Computed values

Compound	Symmetry	Theory	Result
SrPd2	P63/mmc	r²SCAN	partial DOS of Sr 4d states at E_F per eV and Sr atom 0.12; partial DOS of Pd 4d states at E_F per eV and Pd atom 0.16
Mn2TaGe	I4/mmm	r²SCAN	partial DOS of Mn 3d states at E_F per eV and Mn atom 0.65; partial DOS of Ta 5d states at E_F per eV and Ta atom 0.55; partial DOS of Ge 4s states at E_F per eV and Ge atom 0.011; partial DOS of Ge 4p states at E_F per eV and Ge atom 0.18